ZrZnCe2O6 in Fm-3m, #225 | r²SCAN | largest spin moment on one atom 0.985 μB
MoSnCdO6 in P312, #149 | PBE | energy of formation -1.53 eV per atom